Simulation summary

When SiMe3Cl adsorbed on α-cristobalite SiO2(101) with 4.9 NH2 per nm² (coverage 0.61 per nm², intact) is calculated with r²SCAN+rVV10 (remark: the surface is metastable, as it has a lower form), the deformation energy of the substrate is 0.05 eV, the molecular deformation energy on adsorption is 0.03 eV, the interaction energy between the distorted adsorbate and distorted surface is -0.56 eV and the change in nonlocal dispersion energy on adsorption is -0.30 eV. We ran r²SCAN+rVV10 on CF3 adsorbed on bare monoclinic HfO2(-111) (coverage 0.76 per nm², intact) and found that its deformation energy of the substrate is 2.69 eV, its molecular deformation energy on adsorption is 0.37 eV, its interaction energy between the distorted adsorbate and distorted surface is -4.36 eV, its change in nonlocal dispersion energy on adsorption is -0.26 eV, its adsorption-induced change in zero-point energy is 0.08 eV and its highest-frequency harmonic mode of the adsorbate is 1395 cm⁻¹. When NF₃ on hydroxylated wurtzite ZnO(0001) (5.6 bridging OH/nm²) (coverage 0.92 per nm², intact) is calculated with r²SCAN+rVV10 (remark: the slab has an unscreened polarization field; at best metastable, as a reacted form is lower in r2SCAN+rVV10), the deformation energy of the substrate is 0.00 eV, the molecular deformation energy on adsorption is 0.00 eV, the interaction energy between the distorted adsorbate and distorted surface is -0.33 eV, the change in nonlocal dispersion energy on adsorption is -0.19 eV, the adsorption-induced change in zero-point energy is 0.02 eV and the highest-frequency harmonic mode of the adsorbate is 1026 cm⁻¹. When SiH3(NEt2) adsorbed on bare monoclinic ZrO2(-111) (coverage 0.75 per nm², intact) is calculated with r²SCAN+rVV10, the deformation energy of the substrate is 1.17 eV, the molecular deformation energy on adsorption is 2.32 eV, the interaction energy between the distorted adsorbate and distorted surface is -5.26 eV and the change in nonlocal dispersion energy on adsorption is -0.64 eV. When HBr on OH-terminated Si(111), all top-layer Si dangling bonds capped by OH (coverage 0.87 per nm², intact) is calculated with r²SCAN+rVV10 (remark: an idealized termination; at best metastable, as a reacted form is lower in r2SCAN+rVV10), the deformation energy of the substrate is 0.04 eV, the molecular deformation energy on adsorption is 0.00 eV, the interaction energy between the distorted adsorbate and distorted surface is -0.26 eV, the change in nonlocal dispersion energy on adsorption is -0.11 eV, the adsorption-induced change in zero-point energy is 0.04 eV and the highest-frequency harmonic mode of the adsorbate is 2591 cm⁻¹.